Simulation summary

1. isolated slab with 6 metal-atom layers built from bulk ferroelectric Pca21 ZrO2 in the (001) orientation, polar direction c, O exchanged for NH at a coverage of 2 per 27 Å² per face, face signs follow the as-cut polarization: HSE06 on r2SCAN+rVV10 geometries (remark: not checked against measurements; the film left that phase as it relaxed, and what it became depends on the search; sensitive to the arrangement of H) vacuum level difference between the polar faces (positive minus negative) 0.00 eV
2. a free-standing (001) film of 6 cation layers cut from polar orthorhombic (Pca21) Hf0.5Zr0.5O2, polar axis c, Hf and Zr in alternate planes, with 3 H2O taken up on each face per 26 Å² cell, faces named by its polarization as cut: HSE06 on r2SCAN+rVV10 geometries (remark: not checked against measurements; the film left that phase as it relaxed, and what it became depends on the search; some molecules are loosely bound and turn easily; sensitive to the arrangement of H) vacuum level difference between the polar faces (positive minus negative) 0.30 eV
3. isolated slab with 6 metal-atom layers built from bulk ferroelectric Pca21 HfO2 in the (001) orientation, bulk polarization along c, N in place of O on the positive termination and H⁺ bound to the negative one, 1 of each per 26 Å² cell: LDA on r2SCAN+rVV10 geometries (remark: not checked against measurements; sensitive to the arrangement of H) vacuum level difference between the polar faces (positive minus negative) 0.54 eV